Simulation summary

r²SCAN+rVV10 run on K2RuF2Cl4 (space group C2/m), neutral H interstitial, 36-atom cell, from the pure elements (remark: doubtful: it includes the strain energy of another functional's geometry) finished: energy of formation = 2.19 eV
r²SCAN+SOC run on LaTaGe(1 0 0) (space group P4/nmm), film thickness 8.1 Å finished: density of states within about 0.2 eV of the Fermi energy = 0.715 states/eV per atom